r2SCAN+rVV10 run on rs-ZnO with 16.7 cation% Li and 16.7 cation% Al, no applied stress, one SQS realization with cell contents Zn32Li8Al8O48 finished: Bader charge of Zn (average) = 1.33 e, Bader charge of Al (average) = 2.59 e, Bader charge of Li (average) = 0.90 e, Bader charge of O (average) = -1.47 e
r2SCAN+rVV10 run on sphalerite-structure ZnO:(Li,Sc) with 16.7 at.% Li and 16.7 at.% Sc relative to all cations, no applied stress, one SQS realization with cell contents Zn32Li8Sc8O48 finished: Bader charge of Zn (average) = 1.27 e, Bader charge of Sc (average) = 2.01 e, Bader charge of Li (average) = 0.89 e, Bader charge of O (average) = -1.33 e
r2SCAN+rVV10 run on zinc-blende-type ZnS alloyed with Cd at a cation fraction of 16.7%, no applied stress, one SQS realization with cell contents Zn40Cd8S48 finished: Bader charge of Zn (average) = 0.97 e, Bader charge of Cd (average) = 0.92 e, Bader charge of S (average) = -0.96 e
r2SCAN+rVV10 run on antipolar orthorhombic (Pbca) ZrO2 with Zn on 3.12% of the cation sites and Mo on 3.12% of the cation sites, stress-free, one quasi-random Zr30ZnMoO64 cell finished: Bader charge of Zn (average) = 1.42 e, Bader charge of Zr (average) = 2.69 e, Bader charge of Mo (average) = 2.84 e, Bader charge of O (average) = -1.33 e
r2SCAN+rVV10 run on layered hexagonal (held flat) ZnO with Li on 16.7% of the cation sites and Y on 16.7% of the cation sites, stress-free, one quasi-random Zn32Li8Y8O48 cell finished: Bader charge of Zn (average) = 1.29 e, Bader charge of Li (average) = 0.90 e, Bader charge of Y (average) = 2.15 e, Bader charge of O (average) = -1.37 e
r2SCAN+rVV10 run on sphalerite-structure ZnO:(Na,Al) with 4.17 at.% Na and 4.17 at.% Al relative to all cations, no applied stress, one SQS realization with cell contents Zn44Na2Al2O48 finished: Bader charge of Zn (average) = 1.28 e, Bader charge of Al (average) = 2.56 e, Bader charge of Na (average) = 0.85 e, Bader charge of O (average) = -1.31 e